Computed values

AlZnNi3Y (space group P2/m); r²SCAN+SOC; electronic DOS in a window of about ±0.2 eV centered on the Fermi energy 0.649 states/eV per atom